Computed values

compound	space group	system	theory	remark	result
(010) orthorhombic WP2 surface	-	film 11.1 angstroms in thickness	r²SCAN	-	density of states within about 0.2 eV of the Fermi level 0.318 states/eV per atom
TiC	-	slab model of the (001) surface, approximately 9 Å thick, with Hf on the outermost Ti sites	r²SCAN	-	density of states within about 0.2 eV of the Fermi level 0.169 states/eV per atom
(010) BaPd2SbBi surface	No. 25	film 7.3 angstroms in thickness	r²SCAN	-	density of states within about 0.2 eV of the Fermi level 0.736 states/eV per atom
TiSnS2Se2	P2/m	sheet, 2 layers	PBE+D3(BJ)	-	density of states within about 0.2 eV of the Fermi level 0.188 states/eV per atom
(10-10) Nb2C surface	No. 164	film 16.3 angstroms in thickness	revPBE	-	density of states within about 0.2 eV of the Fermi level 0.591 states/eV per atom
HfZr3	P63/mmc	(0001) surface, 7.6 Å film	PBEsol	-	density of states within about 0.2 eV of the Fermi level 1.598 states/eV per atom
NiGe	-	slab model of the (100) surface, approximately 8 Å thick, with Si on the outermost Ge sites	PBE	doubtful	density of states within about 0.2 eV of the Fermi level 0.584 states/eV per atom
(11-20) PtNi surface	No. 166	film 9.3 angstroms in thickness	PBEsol	-	density of states within about 0.2 eV of the Fermi level 1.559 states/eV per atom; spin polarisation near the Fermi level -62.54 %; largest spin moment on one atom 0.916 μB
SnHfSe4	No. 10	2D slab, 2 layers thick	RPBE	-	density of states within about 0.2 eV of the Fermi level 0.207 states/eV per atom
(110) CdHgScNa surface	No. 99	film 4.9 angstroms in thickness	revPBE	-	density of states within about 0.2 eV of the Fermi level 0.992 states/eV per atom
NbScS4	No. 10	-	rev-vdW-DF2	-	density of states within about 0.2 eV of the Fermi level 0.142 states/eV per atom
(111) L12 Pb3Na surface	-	film 11.2 angstroms in thickness	PBEsol	doubtful	density of states within about 0.2 eV of the Fermi level 0.535 states/eV per atom
(110) CuCoRu2 surface	No. 47	film 8.4 angstroms in thickness	WC	doubtful	density of states within about 0.2 eV of the Fermi level 1.488 states/eV per atom
AlBNP	No. 8	-	PBEsol	-	density of states within about 0.2 eV of the Fermi level 0.129 states/eV per atom
InBiMnTe4	No. 160	2D slab, number of layers: 1	LDA	-	density of states within about 0.2 eV of the Fermi level 0.269 states/eV per atom; spin polarisation near the Fermi level 33.95 %; largest spin moment on one atom 4.526 μB
α-MoB2	P6/mmm	(11-20) surface, 13.6 Å film	r²SCAN	-	density of states within about 0.2 eV of the Fermi level 0.499 states/eV per atom
(11-20) WSiC2 surface	No. 160	film 7.8 angstroms in thickness	PBEsol	-	density of states within about 0.2 eV of the Fermi level 0.404 states/eV per atom
(11-20) WHfC surface	No. 156	film 7.7 angstroms in thickness	PW91	-	density of states within about 0.2 eV of the Fermi level 0.680 states/eV per atom
K	Im-3m	-	revPBE	-	density of states within about 0.2 eV of the Fermi level 0.649 states/eV per atom; mean Fermi velocity 9.274 10⁵ m/s
(11-20) Si3C surface	No. 156	film 5.1 angstroms in thickness	PBE	-	density of states within about 0.2 eV of the Fermi level 0.477 states/eV per atom
(001) CdAg2 surface	No. 71	film 18.0 angstroms in thickness	optB88-vdW	-	density of states within about 0.2 eV of the Fermi level 0.309 states/eV per atom
(100) CoMnEuAs2 surface	No. 119	film 5.9 angstroms in thickness	PBEsol	doubtful	density of states within about 0.2 eV of the Fermi level 1.241 states/eV per atom; spin polarisation near the Fermi level 22.64 %
(010) Ta2GeSi3 surface	No. 38	film 7.0 angstroms in thickness	PBEsol	-	density of states within about 0.2 eV of the Fermi level 0.637 states/eV per atom
Fe2PtPd	Pmmm	(110) surface, 8.7 Å film	LDA	-	density of states within about 0.2 eV of the Fermi level 1.004 states/eV per atom; largest spin moment on one atom 2.902 μB
AlGaRu2	No. 123	-	PW91	-	density of states within about 0.2 eV of the Fermi level 0.842 states/eV per atom; mean Fermi velocity 4.517 10⁵ m/s
(11-20) NiPtSi surface	No. 156	film 3.9 angstroms in thickness	r2SCAN+rVV10	-	density of states within about 0.2 eV of the Fermi level 0.559 states/eV per atom
LaB6	No. 221	-	r²SCAN	-	density of states within about 0.2 eV of the Fermi level 0.119 states/eV per atom
NbSSe	No. 160	2D slab, 4 layers thick	PBE+D3(BJ)	-	density of states within about 0.2 eV of the Fermi level 0.889 states/eV per atom
TaHf2S5Se	No. 8	2D slab, number of layers: 1	LDA	-	density of states within about 0.2 eV of the Fermi level 0.300 states/eV per atom
(10-10) NiAs-type NiBi surface	-	film 3.6 angstroms in thickness	PBE	-	density of states within about 0.2 eV of the Fermi level 1.321 states/eV per atom
PtNiGeSi	No. 31	-	PBEsol	-	density of states within about 0.2 eV of the Fermi level 0.302 states/eV per atom
Rh	-	slab model of the (111) surface, approximately 11 Å thick, with Au on the outermost Rh sites	PBEsol	-	density of states within about 0.2 eV of the Fermi level 1.137 states/eV per atom